Relaxed structures from a DFT study of Cu(iPr-amd) adsorbed on Al-terminated θ-CuAl2(001) precovered with 0.5 iPr-amd per nm²

They can include metastable forms and reference structures, such as a clean host or a free molecule. Learned potentials proposed many of the starting structures, and made any amorphous part.

A slab (Al80C16Cu31H34N4), relaxed in rev-vdW-DF2 with the first 60 atoms held:
165
Lattice="13.5152 0 0 0 13.5152 0 0 0 32.5" pbc="T T F"
Al 2.275 0.068 6
Al 5.474 0.428 6
Al 13.447 2.275 6
Al 3.131 2.635 6
Al 7.681 2.771 6
Al 10.88 3.131 6
Al 5.338 4.978 6
Al 8.537 5.338 6
Al 13.087 5.474 6
Al 2.771 5.834 6
Al 10.744 7.681 6
Al 0.428 8.041 6
Al 4.978 8.177 6
Al 8.177 8.537 6
Al 2.635 10.384 6
Al 5.834 10.744 6
Al 10.384 10.88 6
Al 0.068 11.24 6
Al 8.041 13.087 6
Al 11.24 13.447 6
Cu 0 0 7.218
Cu 9.461 1.352 7.218
Cu 5.406 2.703 7.218
Cu 1.352 4.055 7.218
Cu 10.812 5.406 7.218
Cu 6.758 6.758 7.218
Cu 2.703 8.109 7.218
Cu 12.164 9.461 7.218
Cu 8.109 10.812 7.218
Cu 4.055 12.164 7.218
Al 3.987 0.924 8.435
Al 7.186 1.284 8.435
Al 11.736 1.419 8.435
Al 1.419 1.779 8.435
Al 9.393 3.627 8.435
Al 12.591 3.987 8.435
Al 3.627 4.122 8.435
Al 6.826 4.482 8.435
Al 1.284 6.33 8.435
Al 4.482 6.69 8.435
Al 9.033 6.826 8.435
Al 12.232 7.186 8.435
Al 6.69 9.033 8.435
Al 9.889 9.393 8.435
Al 0.924 9.529 8.435
Al 4.122 9.889 8.435
Al 12.096 11.736 8.435
Al 1.779 12.096 8.435
Al 6.33 12.232 8.435
Al 9.529 12.591 8.435
Cu 0 0 9.653
Cu 9.461 1.352 9.653
Cu 5.406 2.703 9.653
Cu 1.352 4.055 9.653
Cu 10.812 5.406 9.653
Cu 6.758 6.758 9.653
Cu 2.703 8.109 9.653
Cu 12.164 9.461 9.653
Cu 8.109 10.812 9.653
Cu 4.055 12.164 9.653
Al 2.277 0.088 10.806
Al 5.505 0.422 10.805
Al 13.428 2.266 10.817
Al 3.12 2.62 10.814
Al 7.691 2.811 10.796
Al 10.9 3.127 10.806
Al 5.333 4.988 10.807
Al 13.084 5.485 10.823
Al 2.791 5.82 10.813
Al 10.739 7.705 10.777
Al 0.414 8.015 10.797
Al 4.994 8.198 10.804
Al 8.217 8.546 10.781
Al 2.599 10.386 10.781
Al 5.839 10.732 10.807
Al 10.399 10.868 10.848
Al 0.045 11.238 10.848
Al 8.038 13.085 10.813
Al 11.235 13.396 10.766
Al 8.548 5.358 10.857
Cu 9.453 1.367 12.104
Cu 5.405 2.706 12.117
Cu 1.34 4.051 12.135
Cu 10.805 5.423 12.135
Cu 6.81 6.782 12.14
Cu 2.722 8.08 12.112
Cu 12.169 9.482 12.119
Cu 8.165 10.798 12.146
Cu 4.079 12.167 12.115
Cu 13.495 13.457 12.158
Al 9.164 7.152 13.009
Al 6.636 9.074 13.046
Al 1.799 11.979 13.001
Al 9.695 12.599 12.985
Al 3.937 0.939 13.072
Al 7.173 1.25 13.073
Al 11.725 1.398 13.083
Al 1.443 1.752 13.085
Al 9.349 3.642 13.082
Al 12.55 3.902 13.073
Al 3.642 4.175 13.075
Al 6.862 4.475 13.085
Al 1.195 6.355 13.066
Al 4.514 6.649 13.078
Al 12.221 7.216 13.108
Al 0.953 9.498 13.069
Al 4.138 9.881 13.076
Al 6.37 12.269 13.073
Al 10.081 9.678 13.44
Al 12.188 11.663 13.382
H 0.518 12.3 15.136
H 8.393 9.285 15.171
N 10.247 10.129 15.33
N 12.235 11.356 15.317
H 8.043 11.608 15.845
H 12.503 0.461 16.005
C 9.003 9.669 16.016
C 11.26 10.723 15.988
C 13.398 11.997 15.992
H 0.904 10.099 16.279
H 9.809 7.702 16.466
C 8.161 10.81 16.595
C 13.063 13.321 16.689
H 7.158 10.431 16.845
C 0.775 11.056 16.809
C 9.158 8.454 16.937
H 1.771 11.513 16.916
H 0.484 0.321 16.957
H 8.169 7.995 17.088
C 11.321 10.62 17.494
H 8.58 11.26 17.506
H 12.471 13.207 17.608
H 11.772 9.654 17.769
H 0.397 10.848 17.817
H 9.564 8.696 17.927
H 10.327 10.657 17.941
H 11.92 11.413 17.94
H 1.663 3.576 19.319
H 0.383 4.777 19.609
H 0.011 3.036 19.733
C 0.777 3.8 19.929
Cu 2.788 6.675 21.092
C 1.14 3.847 21.412
N 2.171 4.847 21.61
H 1.528 2.845 21.687
H 13.014 5.129 22.017
H 12.63 3.387 22.108
H 6.322 6.327 22.084
C 13.419 4.137 22.272
C 3.003 4.906 22.654
N 3.7 6.044 22.738
H 6.088 4.708 22.779
C 6.132 5.78 23.02
H 5.04 8.336 23.067
H 0.159 4.142 23.341
H 2.559 2.922 23.411
C 4.814 6.263 23.639
C 3.151 3.805 23.674
H 6.98 5.947 23.701
H 4.203 3.503 23.766
C 4.888 7.749 23.986
H 3.954 8.087 24.454
H 4.648 5.706 24.583
H 2.824 4.159 24.663
H 5.722 7.954 24.672

A slab (Al80C8Cu30H17N2), relaxed in rev-vdW-DF2 with the first 60 atoms held:
137
Lattice="13.5152 0 0 0 13.5152 0 0 0 25" pbc="T T F"
Al 2.275 0.068 6
Al 5.474 0.428 6
Al 13.447 2.275 6
Al 3.131 2.635 6
Al 7.681 2.771 6
Al 10.88 3.131 6
Al 5.338 4.978 6
Al 8.537 5.338 6
Al 13.087 5.474 6
Al 2.771 5.834 6
Al 10.744 7.681 6
Al 0.428 8.041 6
Al 4.978 8.177 6
Al 8.177 8.537 6
Al 2.635 10.384 6
Al 5.834 10.744 6
Al 10.384 10.88 6
Al 0.068 11.24 6
Al 8.041 13.087 6
Al 11.24 13.447 6
Cu 0 0 7.218
Cu 9.461 1.352 7.218
Cu 5.406 2.703 7.218
Cu 1.352 4.055 7.218
Cu 10.812 5.406 7.218
Cu 6.758 6.758 7.218
Cu 2.703 8.109 7.218
Cu 12.164 9.461 7.218
Cu 8.109 10.812 7.218
Cu 4.055 12.164 7.218
Al 3.987 0.924 8.435
Al 7.186 1.284 8.435
Al 11.736 1.419 8.435
Al 1.419 1.779 8.435
Al 9.393 3.627 8.435
Al 12.591 3.987 8.435
Al 3.627 4.122 8.435
Al 6.826 4.482 8.435
Al 1.284 6.33 8.435
Al 4.482 6.69 8.435
Al 9.033 6.826 8.435
Al 12.232 7.186 8.435
Al 6.69 9.033 8.435
Al 9.889 9.393 8.435
Al 0.924 9.529 8.435
Al 4.122 9.889 8.435
Al 12.096 11.736 8.435
Al 1.779 12.096 8.435
Al 6.33 12.232 8.435
Al 9.529 12.591 8.435
Cu 0 0 9.653
Cu 9.461 1.352 9.653
Cu 5.406 2.703 9.653
Cu 1.352 4.055 9.653
Cu 10.812 5.406 9.653
Cu 6.758 6.758 9.653
Cu 2.703 8.109 9.653
Cu 12.164 9.461 9.653
Cu 8.109 10.812 9.653
Cu 4.055 12.164 9.653
Al 2.28 0.122 10.768
Al 5.475 0.432 10.815
Al 13.464 2.278 10.843
Al 3.115 2.651 10.847
Al 7.675 2.785 10.807
Al 10.913 3.128 10.783
Al 5.297 4.97 10.777
Al 8.522 5.32 10.807
Al 13.101 5.503 10.797
Al 2.775 5.812 10.773
Al 10.724 7.696 10.814
Al 0.432 8.032 10.822
Al 8.181 8.528 10.807
Al 2.615 10.389 10.807
Al 5.825 10.707 10.797
Al 10.395 10.897 10.813
Al 0.087 11.249 10.816
Al 8.008 13.096 10.805
Al 11.238 13.429 10.806
Al 4.969 8.161 10.857
Cu 9.432 1.351 12.116
Cu 5.346 2.725 12.147
Cu 1.338 4.037 12.116
Cu 10.794 5.437 12.115
Cu 6.704 6.737 12.141
Cu 2.713 8.094 12.134
Cu 12.175 9.465 12.134
Cu 8.11 10.814 12.117
Cu 4.059 12.152 12.106
Cu 0.02 0.058 12.154
Al 3.819 0.923 12.983
Al 11.713 1.527 13.009
Al 6.882 4.445 13.046
Al 4.348 6.352 12.999
Al 7.139 1.254 13.079
Al 9.377 3.636 13.079
Al 12.558 4.008 13.065
Al 1.299 6.302 13.108
Al 9.002 6.874 13.078
Al 12.325 7.162 13.064
Al 6.653 9.044 13.087
Al 9.874 9.347 13.075
Al 0.965 9.609 13.074
Al 4.167 9.878 13.083
Al 12.07 11.763 13.083
Al 1.786 12.114 13.081
Al 6.341 12.27 13.074
Al 9.578 12.579 13.07
Al 1.311 1.863 13.374
Al 3.415 3.836 13.45
H 13.16 0.939 15.123
H 5.115 4.229 15.166
N 1.318 2.088 15.315
N 3.269 3.373 15.344
C 0.215 1.34 15.984
C 2.318 2.678 15.992
C 4.487 3.906 16.024
H 12.437 3.083 16.1
H 5.418 1.943 16.156
H 3.68 5.913 16.197
H 1.417 13.052 16.215
C 12.727 2.228 16.729
C 5.356 2.871 16.747
C 0.637 0.088 16.764
H 6.377 3.272 16.842
C 4.245 5.197 16.813
H 11.818 1.644 16.942
H 13.281 12.937 16.863
H 5.214 5.656 17.064
C 2.416 2.497 17.488
H 2.959 1.566 17.71
H 13.099 2.617 17.687
H 1.006 0.3 17.776
H 5.005 2.622 17.756
H 3.695 5.047 17.752
H 1.43 2.423 17.947
H 2.95 3.321 17.962
